Formula  Space group  Functional  Net moment [μB per atom]
tetragonal NiAu  P4/nmm, #129  WC  0.26
Fe3Al2Sn  P-3m1  SCAN  1.00